DFT results

amorphous 1:4:1 indium-gallium-zinc oxide, H atom (neighbours Ga at 1.58 Å (which has 4 O); nearest O at 2.69 and 2.77 Å) at an O vacancy holding one H (charge +1; as H on metal; the missing O was bonded to 1 In and 2 Ga; nearest metals Ga at 1.9 Å, In at 2.5 Å, Ga at 2.9 Å, Ga at 2.9 Å and Ga at 3.3 Å) by r²SCAN (remark: such values missed their lab check, which had only other elements; a learned potential made the glass) -> quadrupole coupling C_Q of ²H 0.073 MHz, field-gradient asymmetry η 0.07
H₃PO₄ attack in aqueous solution that breaks the Si–Si bond of the silicon model compound SiH₃-SiH₃, reactants plus 3 explicit H2O, etchant conc. 1 M, direct non-adduct route by ωB97M-V/C-PCM//B3LYP-D4 (remark: this method missed its lab check) -> Gibbs energy of the reactant complex relative to the separated reactants (25 °C) 37.2 kJ/mol, Gibbs energy of the transition state relative to the separated reactants (Si-O forms, Si-Si breaks and 2 H transfers, 25 °C) 136.8 kJ/mol, Gibbs energy of the product complex relative to the separated reactants (25 °C) -55.3 kJ/mol
amorphous 5:1:3 indium-gallium-zinc oxide, O atom (bonded to 4 Zn; 3.95 Å from the defect) at interstitial H (charge -1; as H on metal; nearest metals In at 1.8 Å, Zn at 1.9 Å, In at 2.7 Å, Zn at 2.8 Å and Zn at 3.6 Å) by r²SCAN (remark: such values missed their lab check; a learned potential made the glass; usually not the lowest form at this charge) -> quadrupole coupling C_Q of ¹⁷O 3.25 MHz, field-gradient asymmetry η 0.74
adsorbate-free W (110) facet, F atom (in F5W; bonded to W, and to W of the surface; one of 4 alike) of the adsorbed product of the step WF6 → WF5* + F*, surface coverage 0.88 nm⁻² by RPBE ΔSCF on r2SCAN+rVV10 geometries (remark: not checked against measurements; the product may have lower forms) -> core-level F 1s binding-energy shift (relative to F bonded to W in gaseous WF6, after adding the adsorbate-free surface's work function) -3.97 eV
gaseous SnCl2(NHMe2), name: dichloro(dimethylamine)tin by ωB97M-V//ωB97X-D3(BJ) -> Sn 5p share of the extra electron's orbital in the relaxed anion 90 %, Cl 3p share of the extra electron's orbital in the relaxed anion 7 %, root-mean-square radius of the extra electron's orbital in the relaxed anion 2.0 Å
amorphous InGaZnO4, O atom (bonded to 1 In and 3 Zn; 2.76 Å from the defect) at interstitial H (charge +1; as a hydroxyl; nearest metals Zn at 2.4 Å, Zn at 2.5 Å, Zn at 2.6 Å, In at 2.7 Å and Zn at 2.9 Å) by HSE06 on r2SCAN geometries (remark: such values missed their lab check; a learned potential made the glass; includes a lasting rearrangement of the glass) -> quadrupole coupling C_Q of ¹⁷O 2.27 MHz
the gas-phase dissociative electron attachment e⁻ + C2H5Cl → CH2ClCH2⁻ (as loosely held pieces) + H, parent molecule: chloroethane by PBE0-D3(BJ)//ωB97X-D3(BJ) (remark: not checked against measurements) -> thermochemical threshold energy at 0 K 1.45 eV
clean (100) surface of silicon with p(2×2) ordering of buckled dimers, C atom (bonded to 3 C) of intact adsorbed Pt(MeCp)Me3, surface coverage 0.85 nm⁻² by r2SCAN ΔSCF on r2SCAN+rVV10 geometries (remark: not checked against measurements; partly dissociated, with a bond stretched by over 18%; at best metastable, as a reacted form is lower) -> initial-state part of the C 1s shift (relative to C bonded to 3 C and Pt in gaseous Pt(MeCp)Me3) 0.29 eV
gas-phase dissociative ionization e⁻ + AlMe(OSiMe3) → AlMe⁺ + OSiMe3 + 2 e⁻ by ωB97M-V//ωB97X-D3(BJ) (remark: not checked against measurements) -> thermochemical threshold energy at 0 K 11.80 eV
interstitial H in amorphous In-Ga-Zn oxide (In:Ga:Zn = 3:2:1), Fermi level at the conduction band minimum, against ½H2 by r²SCAN (remark: a learned potential made the glass; not checked against measurements; some of its traps are shallow in r2SCAN, and may ionise in a larger cell) -> standard deviation over sites of the formation energy (charge -1) 0.42 eV
Rh(PF₃)₂⁻ + H dissociation channel of electron attachment to an isolated RhH(PF₃)₂ molecule by r2SCAN-D4//ωB97X-D3(BJ) (remark: not checked against measurements) -> thermochemical threshold energy at 0 K 0.23 eV
fluorinated bixbyite In2O3(111), with 10.1 F per nm², band of the In-F stretch of F bonded to In (one mode per cell), 1.8 nm² cell by GGA-PBEsol (remark: such values missed their lab check in r2SCAN+rVV10; one of several forms of this termination; noisy force constants) -> harmonic wavenumber 553 cm-1
the gas-phase reaction [LuCl3]2 → 2 LuCl3 by ωB97M-V//PBE0-D3(BJ) (remark: not checked against measurements) -> dissociation enthalpy at 298 K 219.5 kJ/mol, Gibbs energy of reaction at 298 K and 1 bar 168 kJ/mol, Gibbs energy of reaction at 500 K and 1 bar 130 kJ/mol, Gibbs energy of reaction at 700 K and 1 bar 93 kJ/mol
bare (111) face of copper, reaction HfCl4 → HfCl3* + Cl* at a full inhibitor layer of hexafluoroacetylacetone (enol) (bound by Hhfac → C5HO2F6* + ½ H2; 2.7 per nm²), less one molecule per cell,, 1.48 nm² surface unit cell, gas-phase pressure of 10 Pa by transition-state theory on optB88-vdW//r2SCAN+rVV10 (remark: not checked against measurements; the inhibitors move aside, over an unknown barrier; the product can fall back, so it assumes a further step that takes 1 s; with estimated vibrations) -> log10 of the net rate per site in s⁻¹, ignoring competing reactions (150 °C) -4.7, log10 of the net rate per site in s⁻¹, ignoring competing reactions (250 °C) -6.2, log10 of the net rate per site in s⁻¹, ignoring competing reactions (350 °C) -7.1
monoclinic (P21/c) HfO2 with Al on 12.5% of the cation sites and compensating vacancies on 3.12% of the O sites, clamped to the polar phase's (001) plane at +2% biaxial strain, in its own lowest orientation, one quasi-random Hf28Al4O62 cell by r2SCAN+rVV10 -> mean Bader charge of Al 2.59 e, mean Bader charge of Hf 2.72 e, mean Bader charge of O -1.39 e
fourth transition state in the aqueous cleavage of the Si-N bond of Si(NH2)3-N(SiH3)2 (a cluster model of silicon nitride) by water (helped by H2SO4), 3 further explicit waters, etchant at 1 mol/L, its parts already together, associative path; at this point: Si-N breaks by B3LYP-D4/C-PCM -> Si-N distance (bond to the leaving group) 2.459 Å, magnitude of the imaginary frequency 163 cm-1
fluorinated rutile SnO2(110), with 9.3 F per nm², reaction Sn(OCH3)* + 3 F* → Sn vacancy + SnF3(OCH3)(g) at a top Sn atom (originally bonded to 5 O and 1 F), 1.29 nm² cell by RPBE//r2SCAN+rVV10 (remark: not checked against measurements; a state may be metastable; its electronic state is in doubt; sensitive to the slab's thickness) -> desorption energy of the etch product 2.47 eV
amorphous In-Zn oxide (In:Zn = 2:1), O atom (bonded to 2 In and 1 Zn; 3.14 Å from the defect) at an O vacancy (charge 0; the missing O was bonded to 3 In; nearest metals In at 1.6 Å, In at 2.0 Å, In at 2.3 Å, In at 3.6 Å and In at 3.6 Å) by r²SCAN (remark: such values missed their lab check; a learned potential made the glass; it may ionize in a larger cell) -> quadrupole coupling C_Q of ¹⁷O 4.35 MHz, field-gradient asymmetry η 0.28
bare (0001) face of ruthenium, reaction [CHO2]* + HfCl4 → Cl* + [CHO2]HfCl3* at a full inhibitor layer of HCOOH (bound by HCOOH → CHO2* + ½ H2; 7.6 per nm²), 1.57 nm² surface unit cell, gas-phase pressure of 10 Pa by transition-state theory on optB88-vdW//r2SCAN+rVV10 (remark: not checked against measurements; from a constrained structure, not a true saddle; the product can fall back, so it assumes a further step that takes 1 s; the top may be a constrained point on the way into the layer; with estimated vibrations) -> log10 of the net rate per site in s⁻¹, ignoring competing reactions (150 °C) -0.2, log10 of the net rate per site in s⁻¹, ignoring competing reactions (250 °C) -2.6, log10 of the net rate per site in s⁻¹, ignoring competing reactions (350 °C) -4.3
a free-standing (-111) film of 2 cation layers cut from monoclinic (P21/c) HfO2, with 4 H2O taken up on each face per 44 Å² cell by r2SCAN+rVV10 (remark: not checked against measurements; some molecules are loosely bound and turn easily; sensitive to the arrangement of H; the k-mesh can miss a band edge) -> electron affinity (from the bulk band edge, mean of both faces) 0.81 eV
amorphous Si3N4 with 4.3 NH2 and 4.3 NH per nm², reaction N-H* + HfCl4 → N-HfCl3* + HCl (first ligand exchange), slab model with a 1.16 nm² lateral cell by transition-state theory on RPBE//r2SCAN+rVV10 (remark: r2SCAN+rVV10 missed its lab check on barriers; a lower path may exist; its edge-sharing tetrahedra may be unusually reactive; one patch of a glass that a learned potential made; the products lie above the transition state) -> log10 of the rate constant of crossing the barrier in s⁻¹ (from the adsorbed state, 100 °C) 0.0, log10 of the rate constant of crossing the barrier in s⁻¹ (from the adsorbed state, 200 °C) 2.8, log10 of the rate constant of crossing the barrier in s⁻¹ (from the adsorbed state, 300 °C) 4.7, log10 of the rate constant of crossing the barrier in s⁻¹ (from the adsorbed state, 400 °C) 6.0
dried amorphous SiO2, with strained, exposed Si and 1.4 free OH per nm², surface O atom (bonded to Si, and to Si of the adsorbate; 0.9 Å below the adsorbate-free surface's top heavy atom) beside reacted SiHMe3 (split into C3H9Si (on O) and H (on Si)), coverage 0.69 per nm² by r2SCAN+rVV10 (remark: one small patch, and a learned potential made the glass; the surface is metastable, as it has a lower form; other products may be lower) -> bond length O-Si 1.60 Å, bond length O-Si (to the adsorbate) 1.65 Å
CH₃C(CH₂)CH₂(ads) → CH₃C(CH)CH₂(ads) + H(ads) on Al₃Sc(111) with mixed Al/Sc termination by harmonic transition-state theory on r2SCAN+rVV10//rev-vdW-DF2 (remark: the same calculation in rev-vdW-DF2 missed its lab check on barriers) -> log10 of the forward rate constant in s⁻¹ (200 °C) 5.1, log10 of the forward rate constant in s⁻¹ (300 °C) 6.4, log10 of the forward rate constant in s⁻¹ (400 °C) 7.3, log10 of the backward rate constant in s⁻¹ (300 °C, per site at unit coverages) 2.4
the gas-phase ion-pair formation e⁻ + SiOCl(OH) → SiCl(OH)⁺ + O⁻ + e⁻ by B2GP-PLYP-D3(BJ)//ωB97X-D3(BJ) (remark: not checked against measurements) -> thermochemical threshold energy at 0 K 13.47 eV
fragmentation of surface-bound Ni(cyclo[CCHCHCHCH]) into Ni and cyclo[CCHCHCHCH] adsorbates on silicon-terminated NiSi₂(111) by harmonic transition-state theory on optB88-vdW//rev-vdW-DF2 (remark: the same calculation in rev-vdW-DF2 missed its lab check on barriers; no saddle was found on the path) -> log10 of the forward rate constant in s⁻¹ (200 °C) 6.6, log10 of the forward rate constant in s⁻¹ (300 °C) 7.9, log10 of the forward rate constant in s⁻¹ (400 °C) 8.8, log10 of the backward rate constant in s⁻¹ (300 °C, per site at unit coverages) 10.4
bare TiN(100), 1.16 nm² cell by r2SCAN+rVV10 -> work function 2.79 eV
free pair of neutral argon and calcium atoms, lowest state found, impact parameter b = 0, vs. Ecm by scalar-relativistic Hartree-Fock (remark: not checked against measurements) -> distance of closest approach (at 1 eV) 2.522 Å, distance of closest approach (at 3 eV) 2.094 Å, distance of closest approach (at 10 eV) 1.720 Å, distance of closest approach (at 30 eV) 1.379 Å, distance of closest approach (at 100 eV) 0.995 Å, distance of closest approach (at 300 eV) 0.729 Å
tetragonal titanium trialuminide [I4/mmm], Ni_Ti center, Strukturbericht D0_22 by r2SCAN + defect scattering theory (remark: not checked against measurements) -> residual resistivity in the dilute limit (averaged over directions) 43.5 μΩ cm per at.%, residual resistivity in the dilute limit (along a) 39.9 μΩ cm per at.%, residual resistivity in the dilute limit (along c) 50.9 μΩ cm per at.%
ferroelectric Pca21-phase Hf₀.₅Zr₀.₅O₂ with uncompensated V_O (1.56% of O sites), film orientation (001), 0% biaxial strain, Hf₁₆Zr₁₆O₆₃ simulation cell, one quasi-random structure by LDA (remark: not checked against measurements) -> lattice constant a 5.197 Å, lattice constant b 4.997 Å, lattice constant c 5.004 Å
aqueous cleavage of the Si-Cl bond of Si(OSiH3)2(OH)-Cl (a cluster model of SiO2 with leftover Cl) by water, 3 additional explicit water molecules, pure water, direct pathway without an adduct, not the lowest path found by LC-ωPBE-D3(BJ)/SMD//B3LYP-D4 (remark: this method missed its lab check) -> Gibbs energy barrier at 25 °C (largest rise from the reactants or any minimum reached first) 50.8 kJ/mol
the aqueous cleavage of the Si-O bond of Si(OH)3-OCH3 (a cluster model of deposited SiO2) by HF2⁻, 3 further explicit waters, etchant at 1 mol/L, associative path by LC-ωPBE-D3(BJ)/SMD//B3LYP-D4 (remark: this method missed its lab check) -> Gibbs energy of the product complex relative to the separated reactants (25 °C) 3.7 kJ/mol
Ni substituting for Si at the (011) twin boundary in C54 TiSi2, 3.53 solute atoms per nm², with a the shortest axis and c the longest by r²SCAN -> shortest Ni-Si distance 2.26 Å, shortest Ni-Ti distance 2.55 Å, Bader charge of the Ni solute -0.62 e, expansion normal to the boundary, relative to the clean one -0.03 Å